crystal, symmetry, system, theory, mean distance to the nearest neighbour [Å], distance between the film's outermost nuclei [Å], shortest distance between two atoms [Å]
Ba2Ag, I4/mmm, "(110) surface, 11.5 Å film", r2SCAN, 3.374, 8.821, 3.336